Simulation summary

Task: estimate the r2SCAN+rVV10 with HSE06 band edges result for the TiN(100)/CdF₂(110) interface, lattice match 2 (remark: this method failed a lab check: a barrier's change between two metals on one substrate).
Answer: barrier height ΦBn 0.0308 eV and barrier height ΦBp 5.19 eV